Simulation summary

| Crystal | Space group | Case | Functional | Remark | Result |
|---|---|---|---|---|---|
| Cs2TeI4 | I4/mmm | Bi substituting for Te, 1 in 4 | r²SCAN+D3(BJ) | - | net spin moment of the cell 1 μB; largest spin moment on one atom 0.508 μB |
| T′-La₂CuO₄ | - | silicon-on-copper substitution, 1 in every 5 substituted | GGA-PBEsol | - | substitution energy -4.1 eV |
| tetragonal Co₈Cu | I4/mmm, #139 | - | MEAM (force field) | - | lowest optical phonon at the zone centre (negative if imaginary) 166.4 cm⁻¹ |
| rhombohedral LiLuTe₂ | R-3m, #166 | (11-20)-oriented surface, 10.5 Å thick film | r²SCAN+SOC | - | calculated band gap 1.2 eV |
| monoclinic BiTeO₄ | C2, #5 | germanium-on-bismuth substitution (site 3 of 3), 1 in every 4 substituted | rMS-RPBEl | - | net spin moment of the cell 0.999 μB; largest spin moment on one atom 0.190 μB |
| rhombohedral Mg₂Pb₃S₃Se₂ | R-3m, #166 | (11-20)-oriented surface, 8.0 Å thick film | HSE | - | electron affinity 3.0 eV |
| tetragonal NiCu₂Al₄ | I4/mmm, #139 | neutral copper vacancy, 28-atom supercell | AM05 | - | density of states within about 0.4 eV of the Fermi level 0.267 states/eV per atom |
| tetragonal VMoRu | P4/nmm, #129 | (100)-oriented surface, 6.0 Å thick film | HSEsol | - | calculated band gap 0.0 eV |
| rhombohedral CdZn₄Se₄Te | R3m, #160 | (11-20)-oriented surface, 6.1 Å thick film | PET-MAD-S 1.6 (machine-learned potential) | - | surface energy 0.4 J/m2 |
| Hg2ZnO3 | Cmc21 | (100) surface, 10.5 Å film | r²SCAN | - | calculated smallest direct gap 0.625 eV |
| tetragonal Pd₁₂In₃Sn | P4/mmm, #123 | neutral palladium vacancy (site 5 of 5), 32-atom supercell | r²SCAN | - | density of states within about 0.4 eV of the Fermi level 0.634 states/eV per atom |
| tetragonal La₈Ge₅Te | I-4, #82 | neutral lanthanum vacancy (9-fold site), pure-element reservoirs, 28-atom supercell | rMS-RPBEl | doubtful: it includes the strain energy of another functional's geometry | formation energy 2.1 eV |
| Zr2TaGe2 | P4/mbm | - | r²SCAN+SOC | - | density of states within about 0.2 eV of the Fermi level 0.401 states/eV per atom |
| tetragonal AgGa₃As₂Se₂ | P-4m2, #115 | calcium-on-silver substitution, 1 in every 4 substituted | BEEF-vdW | - | substitution energy -2.5 eV |
| orthorhombic V₃B₄ | Immm, #71 | (010)-oriented surface, 6.0 Å thick film | r²SCAN | - | surface energy 4.1 J/m2 |
| monoclinic Ag₂CdSnSSe₃ | Cm, #8 | iron-on-tin substitution, 1 in every 4 substituted | r²SCAN | - | net spin moment of the cell 4.009 μB; largest spin moment on one atom 3.549 μB |
| triclinic InGa₂Al₃Sb₂P₄ | P1, #1 | - | HSE12s | doubtful: it includes the strain energy of another functional's geometry | energy of mixing from InGa2Al3Sb6 and InGa2Al3P6 in the R3 structure 43.71 meV/atom |
| Hf3Ti2Se10 | P-3m1 | I substituting for Se (site 3 of 5), 1 in 30 | r²SCAN+D3(BJ) | - | lattice constant a 3.678 Å; lattice constant c 30.86 Å; mean distance from the doped site to its 3 nearest neighbours 2.950 Å; change in volume per atom 0.801 % |
| LiH₂N | - | neutral lithium vacancy in a sheet, 48-atom supercell | LDA | - | work function 4.8 eV |
| rhombohedral Nb₂Cr₃Mo | R-3m, #166 | - | r²SCAN | - | volume 15 Å³/atom |
| LaAuN | P4/nmm | (100) surface, 3.6 Å film | TM | doubtful | density of states within about 0.2 eV of the Fermi level 0.260 states/eV per atom |
| tetragonal Ca₅Zn₄Ga | P4/mmm, #123 | (101)-oriented surface, 7.1 Å thick film | SG4 | - | work function 3.1 eV |
| monoclinic CdHgZn₃Te₅ | Cm, #8 | (010)-oriented surface, 6.6 Å thick film | r²SCAN+D3(BJ)+SOC | doubtful: it includes the strain energy of another functional's geometry | surface energy 0.4 J/m2 |
| Sr2Ag2NiO2Se2 | I4/mmm | (100) surface, 5.9 Å film | GGA-PBEsol | - | magnetic moment 0.1 μB/atom |
| α-cristobalite BeF2 | P41212 | (001) surface, 9.9 Å film | HSE12 | doubtful: it includes the strain energy of another functional's geometry | surface energy 0.7 J/m2 |
| RhPt3Pd3 | R-3 | (10-11) surface, 11.4 Å film | GGA-PBEsol | - | density of states within about 0.2 eV of the Fermi level 1.930 states/eV per atom |
| monoclinic Li₃PSO₃ | Cm, #8 | - | r²SCAN | - | electron effective mass 0.65 m_e |
| Hf2WCr3 | R-3m | Zr substituting for Hf, 25% Zr | r²SCAN | - | lattice constant a 5.075 Å; lattice constant c 12.61 Å; mean distance from the doped site to its 16 nearest neighbours 3.027 Å; change in volume per atom 0.557 % |
| triclinic Sr₂CrN₃ | P-1, #2 | (001)-oriented surface, 6.0 Å thick film | r²SCAN+rVV10 | - | ionization potential 3.3 eV |
| MgAl2O4 | R3m | - | DD-RSH-CAM | - | calculated band gap 8.7 eV |
| hexagonal LaIrAl | P-62m, #189 | (10-10)-oriented surface, 18.3 Å thick film | r²SCAN | - | surface energy 1.1 J/m2 |
| Ca3Au3PSb2 | P-62m | - | PET-OMat-S (machine-learned potential) | - | elastic constant C44 17.79 GPa; highest zone-centre vibration of the computed cell 243.5 cm⁻¹; Poisson's ratio (Hill average) 0.341; longitudinal speed of sound in a polycrystal 3.390 km/s; transverse speed of sound in a polycrystal 1.667 km/s; elastic Debye temperature 194.9 K |